At the DFT (r2SCAN) level, ZrO2 (Pca21) (polar orthorhombic structure, axes b < c < a, in tension along [010], other stresses relaxed) shows a Zr-O bond length (most elongated bond of this type) under a tensile strain of 12.5% of 2.248 angstrom, a Zr-O bond length (most elongated bond of this type) under a tensile strain of 13.8% of 2.306 angstrom, a Zr-O bond length (most elongated bond of this type) under a tensile strain of 15% of 2.372 angstrom, a Zr-O bond length (most elongated bond of this type) under a tensile strain of 16.2% of 2.458 angstrom and a Zr-O bond length (most elongated bond of this type) under a tensile strain of 17.5% of 2.568 angstrom.